Q: What does DFT-r2SCAN give for an H atom (of a hydroxyl; nearest O at 0.971 and 2.00 Å; its O has In at 2.19 Å (which has 6 O), In at 2.19 Å (7 O), In at 2.40 Å (6 O)) at interstitial H (charge -1; as a hydroxyl; nearest metals Ga at 2.4 Å, In at 2.4 Å, Zn at 2.6 Å, In at 2.8 Å and In at 3.1 Å) in In-Ga-Zn oxide (amorphous, 10:1:1 metal atomic ratio) (remark: such values missed their lab check, which had only other elements; a learned potential made the glass; metals trap two of the electrons, and in HSE06 such forms are almost never as stable as charge +1; includes a lasting rearrangement of the glass)?
A: The quadrupole coupling C_Q of ²H is 0.272 MHz and the field-gradient asymmetry η is 0.06.

Task: estimate the r2SCAN+rVV10 result for Ce-alloyed polar Pca2₁ ZrO2 with Ce on 12.5% of cation sites (stress-free, one quasi-random Zr28Ce4O64 cell, uniform polarization reversal with the polar and spacer layers swapping roles).
Answer: volume per cation site (at the transition state) 34.86 Å³ and theoretical band gap (at the transition state) 2.5 eV

Task: estimate the DFT-r2SCAN result for interstitial I (I_i) diffusion in W (space group Im-3m) (at the highest saddle for diffusion in three dimensions, I next to 8 W, host W displaced off the lattice sites).
Answer: Bader charge of I -0.55 e and Bader volume of I 17.5 Å³

Q: What does detailed balance with unit sticking on r2SCAN+rVV10//rev-vdW-DF2 give for CH3CN adsorbed on the Ni (111) facet (remark: the same calculation in rev-vdW-DF2 missed its lab check on binding energies)?
A: The log10 of the desorption rate constant in s⁻¹ (200 °C) is -1.7, the log10 of the desorption rate constant in s⁻¹ (300 °C) is 1.5 and the log10 of the desorption rate constant in s⁻¹ (400 °C) is 3.7.

Task: estimate the RPBE on r2SCAN+rVV10 geometries result for one Rh atom on free-standing nanoporous graphene with a pore made by removing one carbon hexagon, its 6 rim atoms replaced by O (remark: the same calculation in r2SCAN+rVV10 missed its lab check).
Answer: binding energy (at its deepest site, against the free atom, positive if bound) 1.47 eV, energy relative to the free atom (at the transition state for passing through) 0.16 eV, energy relative to an adatom on the pristine sheet (at its deepest site) -0.56 eV and energy relative to an adatom on the pristine sheet (at the transition state for passing through) 1.07 eV

Q: What does r2SCAN+rVV10 give for a surface Ru atom (bonded to 9 Ru, and to Si of the adsorbate; level with the adsorbate-free surface's top heavy atom) beside reacted SiMe3(OEt) (split into C4H11OSi (on Ru) and CH3 (on Ru)) on clean Ru(0001) (coverage 0.99 per nm²) (remark: other products may be lower)?
A: The shortest bond length Ru-Ru is 2.56 Å, the longest bond length Ru-Ru is 2.73 Å and the bond length Ru-Si (to the adsorbate) is 2.40 Å.

Task: estimate the scalar-relativistic CCSD(T) result for a neutral Ru atom interacting with a neutral In atom in vacuum (lowest electronic state found, relative to the separate atoms) (remark: not checked against measurements).
Answer: interaction energy (0.9 Å apart) 364.6 eV, interaction energy (1 Å apart) 233.7 eV, interaction energy (1.1 Å apart) 152.9 eV, interaction energy (1.2 Å apart) 100.5 eV, interaction energy (1.3 Å apart) 65.93 eV and interaction energy (1.8 Å apart) 6.043 eV

Q: What does HSE06 + Boltzmann transport with a constant relaxation time give for filled skutterudite Os4LaAs12 (r2SCAN structure) (remark: the same calculation in r2SCAN missed its lab check on Hall coefficients for a constant mean free path)?
A: The ordinary weak-field Hall coefficient at 295 K (negative if electron-like) is 15.7 ×10⁻¹⁰ m³/C.

Q: What does rev-vdW-DF2 give for MoF3 on Mo/N-terminated β-Mo2N(001)?
A: The shortest bond from adsorbate Mo to surface Mo is 2.62 Å, the shortest bond from adsorbate F to surface Mo is 2.08 Å and the longest Mo-F bond length within the adsorbate is 2.02 Å.

Task: estimate the r2SCAN with a full core hole result for an O atom (neighbours Ga at 1.88 Å (which has 5 O), Zn at 1.93 Å (4 O), In at 2.11 Å (6 O)) in amorphous In-Ga-Zn oxide (In:Ga:Zn = 4:2:3) (defect-free, quenched sample 3, 1 eV broadening, energy scale calibrated to ZnO's measured peak) (remark: such values missed their lab check; a learned potential made the glass).
Answer: onset of the O K-edge absorption (where the cross-section reaches 0.25 Mb) 531.47 eV, centroid of the O K-edge absorption (over 528 to 548 eV) 538.76 eV, peak energy of the O K-edge absorption (1st of 3 peaks) 533.2 eV, peak energy of the O K-edge absorption (2nd of 3 peaks) 539.1 eV and peak energy of the O K-edge absorption (3rd of 3 peaks) 542.9 eV

Q: What does LAK + Landauer transport give for the Rh(111)/Mo(110)/Rh(111) heterostructure (fcc/bcc/fcc, 7 atomic planes of Mo) (listed from the bottom up, matched at 6:5:6 surface cells, strained by up to 3%, each crystal's close-packed rows turned from the last one's by 19° then 19°, the two leads twinned) (remark: the same calculation in r2SCAN missed its lab check on sharp joins of pure metals; an idealized interface)?
A: The specific resistance is 2.01 fΩ m², the mean electron reflection probability is 81.9 % and the Landauer conductance per area is 0.4085 ×10¹⁵ S/m².

Q: What does DFT-PBEsol give for polar orthorhombic (Pca21) HfO2 with Al on 6.25% of the cation sites and compensating vacancies on 1.56% of the O sites ((001) film at +1% biaxial strain, one quasi-random Hf30Al2O63 cell, single domain, axis 1 the long one and 3 along the polarization as counted from fluorite) (remark: not checked against measurements)?
A: The elastic constant C11 is 291 GPa, the elastic constant C22 is 367 GPa, the elastic constant C33 is 375 GPa, the elastic constant C23 is 123 GPa, the elastic constant C13 is 91 GPa and the elastic constant C12 is 103 GPa.

Task: estimate the DFT (LDA) result for a 4-layer stack of WSi2N4 in AbBcBbA BcCaCcB AbBcBbA BcCaCcB stacking (sites lettered from the bottom, anions in capitals) (remark: not checked against measurements).
Answer: mean electrostatic potential at layer 2's atoms minus layer 1's (from the bottom) 137.3 mV, mean electrostatic potential at layer 3's atoms minus layer 2's (from the bottom) -133.6 mV and mean electrostatic potential at layer 4's atoms minus layer 3's (from the bottom) 132.3 mV

Q: What does binary-encounter-Bethe (BEB) theory on Hartree-Fock orbitals with an ωB97M-V threshold give for gaseous MoF5(SMe) (name: pentafluoro(methanethiolato)molybdenum) (remark: not checked against measurements; Hartree-Fock's electronic state may differ from DFT's)?
A: The total electron-impact ionization cross section at 100 eV is 13.2 Å², the total electron-impact ionization cross section at 200 eV is 11.7 Å², the total electron-impact ionization cross section at 500 eV is 7.59 Å² and the total electron-impact ionization cross section at 1000 eV is 4.79 Å².

Q: What does ωB97M-V//ωB97X-D3(BJ) give for gaseous HfCp2(OH)⁻ (anion of: bis(cyclopentadienyl)(hydroxo)hafnium) (remark: more diffuse functions might bind the anion more; the ion is at best metastable)?
A: The ground-state spin multiplicity is 1.

Q: What does DFT-HSE06 give for Ru in an interstitial position (Ru_i) in diamond cubic Si (space group Fd-3m) (in its lowest form at each charge) (remark: the spin is unsure)?
A: The change in formation energy at a hydrostatic volume change of -1.5% (charge +1, Fermi level at the valence band top) is 25 meV, the change in formation energy at a hydrostatic volume change of +1.5% (charge +1, Fermi level at the valence band top) is -22 meV, the change in formation energy at -2% biaxial strain in the (001) plane in the most favourable orientation (charge +1, Fermi level at the valence band top) is 46 meV, the change in formation energy at +2% biaxial strain in the (001) plane in the most favourable orientation (charge +1, Fermi level at the valence band top) is 66 meV, the change in formation energy at -1% strain under uniaxial stress along [110] in the most favourable orientation (charge +1, Fermi level at the valence band top) is 62 meV and the change in formation energy at +1% strain under uniaxial stress along [110] in the most favourable orientation (charge +1, Fermi level at the valence band top) is 16 meV.